Computed values

## tetragonal BaPdSnSe4 (#140)
r2SCAN results
formation energy: -0.98 eV/atom